* Ag2CuSn (Pmm2, No. 25), at a pressure of 5 GPa: DFT-PBE lattice constant a 4.641 Å, lattice constant b 5.881 Å, lattice constant c 4.990 Å, density 9.704 g/cm³, mean distance to the nearest neighbour 2.834 Å, shortest distance from Ag to its first shell of neighbours 2.816 Å
* ordered K1.5Na0.5SeO4 (P-3m1, No. 164), lattice fixed to that of K3NaS2O8: DFT-PBEsol elastic constant C33 113.3 GPa, elastic constant C44 19.57 GPa, Poisson's ratio (Hill average) 0.280, longitudinal speed of sound in a polycrystal 4.845 km/s, transverse speed of sound in a polycrystal 2.677 km/s, elastic Debye temperature 363.9 K
* ordered CuGa0.5Al0.5O2 (P-3m1, No. 164), (10-10) in-plane biaxial strain of +2.4%: DFT-PBEsol lowest optical phonon at the zone centre (negative if imaginary) 70.02 cm⁻¹
* TiSTe (R3m), at 2 GPa: vdW-DF-cx density of states within about 0.2 eV of the Fermi level 0.596 states/eV per atom, mean Fermi velocity 1.692 10⁵ m/s
* GeSi11 (P-4m2, No. 115): DFT (LDA) volume 19.7 Å³/atom
* CuPt-ordered GaP0.5As0.5, (11-20) in-plane biaxial strain of +1.5%: vdW-DF2 volume 24.9 Å³/atom
* In4GaAlN6 (Cm, No. 8): GFN1-xTB (tight binding) shear modulus (Hill average) 33.22 GPa, Young's modulus (Hill average) 87.96 GPa
* TiNi3 (Pm-3m, No. 221), lattice fixed to that of FeNi3: DFT-PBEsol (remark: without LO-TO splitting) top optical phonon 320 cm-1
* B2NP (P3m1): DFT-PBE (remark: without LO-TO splitting) top optical phonon 954 cm-1
* titanium dioxide (Fd-3m, No. 227): PET-OMat-S+D3(BJ) (machine-learned potential) shear modulus (Hill average) 16.60 GPa, Young's modulus (Hill average) 46.97 GPa, Poisson's ratio (Hill average) 0.415, longitudinal speed of sound in a polycrystal 7.982 km/s, transverse speed of sound in a polycrystal 3.040 km/s, elastic Debye temperature 352.9 K; vs experiment: TiO2 (phase not stated): shear modulus = 113 GPa (polycrystal, 298 K), Young's modulus = 283 GPa (298 K, isotropic average from single-crystal elastic constants); TiO2 (rutile, P42/mnm): Poisson's ratio = 0.278 (single crystal, 298 K, Hill average from single-crystal constants, ultrasonic pulse), longitudinal speed of sound = 9.2 km/s (polycrystal), transverse speed of sound = 5400 m/s (average value), Debye temperature = 760 K
* Ti2Zr3Al (R32, No. 155): DFT-PBE calculated band gap 0.00 eV
* Ni2Ag3Cu2Ga (Pmmm), -2% biaxial strain in the (001) plane: DFT-PBE (remark: doubtful) mean in-plane stress, positive in tension -2.087 GPa
* PbGeSi2O8 (C2/m): SevenNet-0 (machine-learned potential) (remark: without LO-TO splitting) top optical phonon 834 cm-1
* FePtPd2 (F-43m, No. 216), lattice fixed to that of FePtNi2: DFT-PBE calculated band gap 0.00 eV
* Zn3InPAs2 (P-6m2): DFT-PBEsol energy of formation -0.03 eV/atom
* LaAgPb5 (P4/mmm), +1.5% biaxial strain in the (001) plane: DFT-PBEsol lattice constant a 5.073 Å, lattice constant c 7.874 Å, density 10.51 g/cm³, mean distance to the nearest neighbour 3.132 Å, shortest distance from La to its first shell of neighbours 3.434 Å, longest distance from La to its first shell of neighbours 3.937 Å
* LaYTi2O6 (P-3m1, No. 164): DFT-PBEsol calculated band gap 0.00 eV
* NbSi6C5Ge2 (R3m, No. 160): DFT-PBE (remark: doubtful: it includes the strain energy of another functional's geometry) energy of formation 0.14 eV/atom
* SnPbGeSi (Pmm2, No. 25), (001) in-plane biaxial strain of -1.5%: DFT-PBEsol density of states within about 0.4 eV of the Fermi level 0.102 states/eV per atom, energy relative to the unstrained cell 3.454 meV/atom, mean in-plane stress, positive in tension -1.227 GPa
* Hf3Ti3CN5 (P2/m, No. 10): DFT-PBE volume 11.0 Å³/atom
* LaCo2BiO6 (R32, No. 155), lattice fixed to that of LaTi2BiO6: DFT-PBEsol density of states within about 0.2 eV of the Fermi level 0.887 states/eV per atom, spin polarisation near the Fermi level -66.45 %, largest spin moment on one atom 1.350 μB
* BiSbSeTe2, 2D sheet: r2SCAN+D3(BJ) (remark: doubtful) ionization energy 5.24 eV
* rocksalt magnesium selenide (Fm-3m, No. 225): DFT-PBEsol mean electronic relative permittivity 6.709; vs experiment: electronic permittivity = 5.95 (rock-salt)
* RuCoPtNi (Pmmm, No. 47): DFT-PBE density of states within about 0.2 eV of the Fermi level 1.536 states/eV per atom, mean Fermi velocity 2.618 10⁵ m/s, spin polarisation near the Fermi level -3.81 %, largest spin moment on one atom 1.639 μB